orthorhombic NaLaC2O6 in #26, Ba at the La position, substitution level 1/4 by PBEsol => net spin moment of the cell 0.999 μB, largest spin moment on one atom 0.091 μB
triclinic Cu2CdSnSe3Te in #1, Nb at the Sn position, substitution level 1/5 by BEEF-vdW (remark: doubtful: the moment doesn't fit the electron count, so bands are partly filled on this k-mesh) => net spin moment of the cell 0.750 μB, largest spin moment on one atom 0.544 μB
fluorite calcium fluoride, Nb at the Ca position, with 12.5% niobium by DSH (remark: doubtful: a missing or small moment may come from starting with too little spin, or none) => net spin moment of the cell 1 μB, largest spin moment on one atom 0.822 μB
tetragonal PbPdF4 in #140, Fe at the Pd position, substitution level 1/4 by r2SCAN => net spin moment of the cell 4.009 μB, largest spin moment on one atom 3.571 μB